First-principles data

Compound & Symmetry & Case & Method & Remark & Result \\
\hline
surface step WBr₅* + H* → WBr₄* + HBr* on Si-terminated tetragonal WSi₂(112) with 7.2 H per nm² already adsorbed & - & 1.24 nm² cell & optB88-vdW//rev-vdW-DF2 & the same calculation in rev-vdW-DF2 missed its lab check on clean surfaces' barriers; the barrier may be too high, as the path starts above the reactants' lowest state; the layer rearranges into a higher form than its reference, and a lower one may exist & transition-state energy relative to that on the clean surface, both referenced to the gas phase 2.01 eV \\
a-In–Ga–Zn–O with cation ratio In:Ga:Zn = 2:1:3 & - & Zn atom (bonded to 4 O; 3.02 Å from the defect) at interstitial H (charge +1; as a hydroxyl; nearest metals Zn at 2.4 Å, In at 2.7 Å, In at 2.7 Å, Zn at 2.9 Å and Zn at 3.0 Å) & HSE06 on r2SCAN geometries & such values missed their lab check; a learned potential made the glass & zinc-67 quadrupolar coupling C_Q 32.5 MHz \\
vapor-phase ligand metathesis of VCl₄ with SiH(CH₃)₃ giving VHCl₃ and SiCl(CH₃)₃ & - & - & ωB97X-D3(BJ) & - & V-H bond length in the first product (bond formed by the reaction) 1.58 Å; Mayer bond order of the first product's new vanadium–hydrogen bond 0.96; net atomic charge of V in the first product by Hirshfeld partitioning 0.35 e; length of the newly formed Si–Cl bond in the second product 2.08 Å; Mayer bond order of the second product's new silicon–chlorine bond 1.09; Hirshfeld (stockholder) charge on the second product's Si atom 0.39 e \\
Al(CH$_3$)$_3$ adsorbed on a (110) molybdenum surface already carrying 2.3 acetylacetonate groups per square nanometer & - & 1.75 nm² cell, acac: acetylacetonate & RPBE//rev-vdW-DF2 & the same calculation in rev-vdW-DF2 missed its lab check on clean surfaces; an adsorbed state may be short-lived; the layer has a lower arrangement that the search missed; the clean surface's cell may differ in width & adsorption energy penalty vs. the clean surface (positive = weaker binding) 1.33 eV \\
B1 MgO & - & B-vacancy pair ($\mathrm{B_{Mg}}$–$\mathrm{v_{Mg}}$), charge 0, spin 1/2, about Cs symmetry, nucleus: Mg with 6 O at 2.03 to 2.14 Å, 2.14 Å from the atom with the most spin, mean of 2 alike, the lower in isotropic coupling's size of 2 such & hybrid DFT (HSE06) & HSE06, which gave the structure, may spread the hole too far; the isotropic part lacks core polarization & isotropic part of the ²⁵Mg hyperfine tensor 1.86 MHz; anisotropic ²⁵Mg hyperfine coupling constant b (A∥ = a + 2b) -0.23 MHz \\
Si(110) with a monolayer of H (one on each outermost Si atom) & - & etch step (*Si)SiCl3 → *SiCl + SiCl2(g) (SiCl2 leaving; once the site has reacted with 2 HCl), simulation cell of 1.25 nm² & transition-state theory on HSE06-D3(BJ)//r2SCAN+rVV10 & r2SCAN+rVV10 missed its lab check on barriers; a higher saddle may lie on the way; a lower path may exist; other bonds change too & log10(k/s⁻¹) for barrier crossing at 25 °C -1.5; log10(k/s⁻¹) for barrier crossing at 250 °C 4.6; log10(k/s⁻¹) for barrier crossing at 600 °C 7.9 \\
CH$_3$CH$_2$CH$_2$* → CH$_3$CHCH$_2$* + H* on Pt(111) & - & - & rev-vdW-DF2 & - & breaking C-H bond distance at the TS 1.53 Å; imaginary frequency of the transition state (magnitude, rigid slab) 761 cm^-1; Q$_{ads}$^TS (Bader, net) 0.21 e; ZPE(TS) − ZPE(reactant state) -0.12 eV \\
gas-phase formation of BH$_2$CH$_3$ and CH$_4$ from BH(CH$_3$)$_2$ and H$_2$ by protonolysis & - & - & transition-state theory with Eckart tunneling on PW6B95-D3(BJ)//ωB97X-D3(BJ) & the same calculation in ωB97M-V missed its lab check on rates & base-10 logarithm of the limiting high-pressure rate constant k$_∞$ in cm³ molecule⁻¹ s⁻¹ at 100 °C -25.7; base-10 logarithm of the limiting high-pressure rate constant k$_∞$ in cm³ molecule⁻¹ s⁻¹ at 200 °C -23.0; base-10 logarithm of the limiting high-pressure rate constant k$_∞$ in cm³ molecule⁻¹ s⁻¹ at 300 °C -21.2; base-10 logarithm of the limiting high-pressure rate constant k$_∞$ in cm³ molecule⁻¹ s⁻¹ at 400 °C -19.9 \\
gaseous Ti(NMe2)3(O2CH)⁻ & - & doublet, anion of: tris(dimethylamido)(formato)titanium & ωB97X-D3(BJ) & - & maximum bond angle θ(N-Ti-O) 157 °; θ(O–Ti–O) 57 ° \\
reaction Al(CH3CH(CH2)CH3)(Me-amd)* → Al(CH3CH(CH2)CH3)* + Me-amd* on Al/Cu-terminated θ-CuAl2(101) & - & Me-amd: N,N'-dimethylacetamidinate & RPBE//rev-vdW-DF2 & DFT didn't follow the whole path & barrier height from the adsorbed reactant to the transition state 0.77 eV \\
wurtzite AlN & P6$_3$mc & Ca-S pair ($\mathrm{Ca_{Al}}$–$\mathrm{S_{N}}$), charge +1, spin 1/2, about Cs symmetry, nucleus: N with 4 Al at 1.86 to 1.91 Å, 2.78 Å from the atom with the most spin, mean of 2 alike & hybrid DFT (HSE06) & - & isotropic hyperfine parameter A$_{iso}$ of ¹⁴N 3.95 MHz; nitrogen-14 anisotropic hyperfine parameter (A∥ − a)/2 3.44 MHz; ¹⁴N nuclear quadrupole coupling constant 0.07 MHz; local spin population from Voronoi analysis 0.059 electrons; spin-up minus spin-down s occupation in the atom's PAW sphere 0.003 electrons; p-orbital spin population in the atom's PAW sphere 0.045 electrons \\
Ir & Fm-3m & dissolved Be & optB86b-vdW on r2SCAN geometries & the same calculation in r2SCAN missed its lab check on differences between solutes & Q$_{vac}$ (equilibrium, from the most stable site) 3.53 eV \\